DFT results

- CdI₂-type ZnCl₂ on PtS₂ in antiparallel AbC BaC stacking, registry given bottom first, anions in caps, strained to a shared lattice constant a: HSE06 on r2SCAN+rVV10 geometries (remark: not checked against measurements) VBM relative to the vacuum level above (at 0.50 of the way from Γ to K) -6.935 eV, contribution of layer 1 from the bottom to the valence band maximum 99 %, contribution of layer 2 from the bottom to the valence band maximum 1 %, vacuum-aligned CBM (top-side vacuum, 0.46 of the way from Γ to M) -4.254 eV, projected weight of the lowest-energy conduction band state on layer 1 from the bottom 99 %, projected weight of the lowest-energy conduction band state on layer 2 from the bottom 1 %
- bilayer of GaSe-type In2SSe (S-In-In-Se from the bottom) on InSe in AbbA CbbC stacking, registry given bottom first, anions in caps, strained to a shared lattice constant a: rev-vdW-DF2 with spin-orbit coupling (remark: not checked against measurements) VBM relative to the vacuum level above (at 0.15 of the way from Γ to K) -5.752 eV, contribution of layer 1 from the bottom to the valence band maximum 59 %, contribution of layer 2 from the bottom to the valence band maximum 41 %, conduction band minimum at Γ relative to the top vacuum level -4.828 eV, projected weight of the lowest-energy conduction band state on layer 1 from the bottom 28 %, projected weight of the lowest-energy conduction band state on layer 2 from the bottom 72 %
- bilayer of WSiGeN4 (N-Ge-N-W-N-Si-N from the bottom) on MoSi2N4 in AbBcBbA CbBaBbC stacking, registry given bottom first, anions in caps, strained to a shared lattice constant a: optB86b-vdW (remark: not checked against measurements) E_VBM − E_vac (top side) -4.919 eV, E_CBM w.r.t. the vacuum above the top surface -3.377 eV
- SnS-type monolayer of SiGeS₂ (Si and S above, Ge and S below), geometry optimization started from a polar phase: DFT-LDA (remark: not checked against measurements; another form is lower than the polar one) E_VBM − E_vac (top side) -5.303 eV, E_CBM w.r.t. the vacuum above the top surface -4.333 eV
- bilayer of GaSe-type GaInSe2 (Se-In-Ga-Se from the bottom) on SnSe2 in AbC BccB stacking, registry given bottom first, anions in caps, strained to a shared lattice constant a: rev-vdW-DF2 with spin-orbit coupling (remark: not checked against measurements) VBM relative to the vacuum level above (at 0.25 of the way from Γ to K) -5.785 eV, contribution of layer 1 from the bottom to the valence band maximum 29 %, contribution of layer 2 from the bottom to the valence band maximum 71 %, conduction band minimum at M relative to the top vacuum level -5.233 eV, projected weight of the lowest-energy conduction band state on layer 1 from the bottom 96 %, projected weight of the lowest-energy conduction band state on layer 2 from the bottom 4 %
- a bilayer of GaSe-type GaInS2 (S-In-Ga-S from the bottom) on ZrS2 in AbC BaaB stacking, sites lettered from the bottom, anions in capitals, strained to a common lattice: r2SCAN+rVV10 (remark: not checked against measurements) VBM relative to the vacuum level above (at 0.24 of the way from Γ to K) -6.285 eV, contribution of layer 1 from the bottom to the valence band maximum 25 %, contribution of layer 2 from the bottom to the valence band maximum 75 %, conduction band minimum at M relative to the top vacuum level -4.878 eV, projected weight of the lowest-energy conduction band state on layer 1 from the bottom 99 %, projected weight of the lowest-energy conduction band state on layer 2 from the bottom 1 %
- SnS-type monolayer of SnSiS₂ (Si and S above, Sn and S below), geometry optimization started from a polar phase: DFT (PBEsol) (remark: not checked against measurements; another form is lower than the polar one) E_VBM − E_vac (top side) -5.347 eV, E_CBM w.r.t. the vacuum above the top surface -4.611 eV
- single-layer ZrSe₂ stacked on polar single-layer CuBiP₂Se₆, √3×√3 overlayer rotated by 30° on a 1×1 polar layer strained to match it, the polar layer's out-of-plane polarization pointing into ZrSe₂, which sits on the side holding the Cu: r2SCAN+rVV10 (remark: not checked against measurements) valence band maximum relative to the vacuum above (at 0.50 of the way from Γ to M in the supercell's folded zone) -5.812 eV, contribution of layer 1 from the bottom to the valence band maximum 98 %, contribution of layer 2 from the bottom to the valence band maximum 2 %, CBM vs. the upper vacuum level, at the folded-zone M point of the supercell -5.174 eV, projected weight of the lowest-energy conduction band state on layer 1 from the bottom 1 %, projected weight of the lowest-energy conduction band state on layer 2 from the bottom 99 %
- AbBcBbA BcCaCcB-stacked bilayer WGe₂N₄ with parallel layer orientation, site letters run upward through the stack, cations lowercase and anions uppercase: HSE06 on r2SCAN+rVV10 geometries (remark: not checked against measurements) zone-center VBM energy with the top-side vacuum level set to zero -5.420 eV, contribution of layer 1 from the bottom to the valence band maximum 79 %, contribution of layer 2 from the bottom to the valence band maximum 21 %, conduction band minimum at K relative to the top vacuum level -3.836 eV, projected weight of the lowest-energy conduction band state on layer 1 from the bottom 0.00 %, projected weight of the lowest-energy conduction band state on layer 2 from the bottom 100 %
- 6-layer MoS₂ stacked AbA BcB CaC BcB CaC AbA from bottom to top, site letters run upward through the stack, cations lowercase and anions uppercase: rev-vdW-DF2 with spin-orbit coupling (remark: not checked against measurements) zone-center VBM energy with the top-side vacuum level set to zero -5.596 eV, contribution of layer 1 from the bottom to the valence band maximum 1 %, contribution of layer 2 from the bottom to the valence band maximum 10 %, contribution of layer 3 from the bottom to the valence band maximum 24 %, contribution of layer 4 from the bottom to the valence band maximum 29 %, contribution of layer 5 from the bottom to the valence band maximum 27 %
- bilayer of GaSe-type Ga2SSe (S-Ga-Ga-Se from the bottom) on SnS2 in AbC AccA stacking, registry given bottom first, anions in caps, strained to a shared lattice constant a: DFT-LDA (remark: not checked against measurements) E_VBM − E_vac (top side) -5.968 eV, E_CBM w.r.t. the vacuum above the top surface -5.111 eV
- bilayer of α-In2Se3-type Al2Te3 (fourfold side down) in AbBcA CbBaC stacking, site letters run upward through the stack, cations lowercase and anions uppercase: rev-vdW-DF2 (remark: not checked against measurements; rough, as the gap is nearly or fully closed) E_VBM − E_vac (top side) -5.702 eV, E_CBM w.r.t. the vacuum above the top surface -5.684 eV